With r²SCAN+rVV10, we obtain for a-Al0.51Mg0.29Y0.2O1.14N0.14 (remark: a learned potential made the glass) a mean Born charge (Al) of 2.59 e, a mean Born charge (Mg) of 2.01 e, a mean Born charge (N) of -2.27 e, a mean Born charge (O) of -2.00 e and a mean Born charge (Y) of 3.59 e.